Task: estimate the BEEF-vdW on rescaled rev-vdW-DF2 geometries result for a layer of atomic N on the Si-terminated MnP-type RhSi(011) surface (axis setting b < a < c, N density 5.1 atoms nm⁻²) (remark: the same calculation in rev-vdW-DF2 missed its lab check on pure metals; metastable, as a structure with another adatom moved lies lower).
Answer: ⟨E$_{ads}$⟩ per N, reference NH$_{3}$(g) − 3/2 H$_{2}$(g), negative if exothermic 1.60 eV